First-principles data

- orthorhombic CdHg3Se2Te2 (Cmm2): PET-MAD-S 1.6+D3(BJ) (machine-learned potential) G_Hill 11.92 GPa, E_VRH 32.79 GPa, Poisson's ratio from the Hill-averaged bulk and shear moduli 0.376, polycrystalline P-wave velocity 2.855 km s⁻¹, isotropic aggregate V_S 1.273 km s⁻¹, θ_D from elastic constants 134.9 K